Simulation summary

The reaction hexyne → C6H10(HO)* (in which the surface's Si-O bond parts, with what it took from the surface in brackets; hexyne = 3-hexyne) on non-crystalline SiO2 with 4.1 surface OH groups per square nanometer (supercell area of 1.45 nm²) was studied in r2SCAN+rVV10 (remark: one patch of a glass that a learned potential made; the slab has a lower form), where its C-Si distance at the transition state (a bond that the reaction forms) equals 2.04 Å, its C-O distance at the transition state (a bond that the reaction forms) equals 1.89 Å, its Si-O distance at the transition state (a bond that the reaction breaks) equals 1.75 Å and its lower bound on the transition state's imaginary frequency equals 294 cm-1.